With PET-OMat-S+D3(BJ) (machine-learned potential), we obtain for Na5HCl4 (R-3m, #166) a volume of 20.3 Å³/atom.
With GGA-PBEsol, we obtain for the neutral Au_Cu defect in Pd5Au2Cu (Pbam, #55) (supercell size: 32 atoms, reference: pure elements) a formation energy of 0.15 eV.
With GGA-PBEsol, we obtain for the (010) surface of TaRhP (Pnma) (5.6 Å film) a surface energy of 2.47 J/m2.
With r²SCAN, we obtain for the neutral V_Ga defect (site 5 of 5) in Ga5N2P3 (Cm, #8) (supercell size: 30 atoms, reference: pure elements) a formation energy of 3.34 eV.
With HISS, we obtain for a (110)-oriented surface of KNa2Sb (Fm-3m, #225) (8.2 Å thick film) an ionization potential of 3.59 eV.
Calculations on the Pb_Ag defect (next to 1 Ag, 1 In and 7 La) in La3Ag3In (P-1, #2) (1 out of 12) with r²SCAN yield a lattice constant a of 4.654 Å, a lattice constant b of 6.176 Å, a lattice constant c of 15.13 Å, a mean distance from the doped site to its 9 nearest neighbours of 3.318 Å and a change in volume per atom of 1.359 %.
Calculations on a (100)-oriented surface of LaFeSi2 (Cmcm, #63) (4.1 Å thick film) with PBEsol+DMFT yield a largest lasting moment of a d shell in the paramagnet of 0.469 μB, a largest instantaneous moment of a d shell of 1.744 μB and a mass enhancement of the quasiparticles of 1.353.
With GGA-PBEsol, we obtain for a (110)-oriented surface of NpSb2 (Cmce, #64) (4.3 Å thick film) a mean distance to the nearest neighbour of 2.963 Å, a distance between the film's outermost nuclei of 2.755 Å and a shortest distance between two atoms of 2.906 Å.
Calculations on YFe2Ga2C (P4/mmm, #123) with LDA yield a density of states within about 0.4 eV of the Fermi level of 0.706 states/eV per atom.
Calculations on a (001)-oriented surface of Pt5NiCu6 (Immm, #71) (5.7 Å thick film) with r²SCAN (remark: doubtful) yield a density of states within about 0.2 eV of the Fermi level of 0.706 states/eV per atom.
Calculations on the neutral N_i defect in Y2Sc2GaN5 (R3m, #160) (30-atom supercell) with HSE yield a calculated widest gap near the Fermi level of 0.521 eV and a calculated gap between filled and empty levels of 0.000 eV.
With r²SCAN, we obtain for the neutral Mg_Co defect in Mg2CoAl3 (P6_3/mmc, #194) (36-atom supercell) a density of states within about 0.4 eV of the Fermi level of 0.392 states/eV per atom.
Calculations on a (100)-oriented surface of VBiO3 (Pnma, #62) (8.4 Å thick film) with LDA+U yield an ionization potential of 5.02 eV.
Calculations on Cu2Zn3HgB2Se8 (C2, #5) with WC yield a hole mass (harmonic mean over directions) of 0.207 m_e.
With GGA-PBEsol, we obtain for a (110)-oriented surface of Fe2PtPd (P4/mmm, #123) (7.6 Å thick film) a surface energy of 2.39 J/m2.
With HSE, we obtain for the Cd_In defect in Mg5ZnIn2 (C2/m, #12) (1 out of 8) a density of states within about 0.4 eV of the Fermi level of 0.334 states/eV per atom.